DFT results

MnSc2SnO6 (space group R3, no. 146), (10-14) facet, terminated by O over 2 O, from the bulk band edges
functional: hybrid DFT (HSE06)
ionization potential (IP): 6.66 eV

rock-salt NiO, (100) facet, terminated by NiO over NiO, from the bulk band edges
functional: r2SCAN+U
ionization potential (IP): 5.29 eV
experiment: NiO (Fm-3m): ionisation energy 5.4 eV